Crystal	Symmetry	Functional	Calculated widest gap near the Fermi level [eV]	Calculated gap between filled and empty levels [eV]
Mo4S3Se5	Pm, #6	LDA (VWN)	0.672	0.672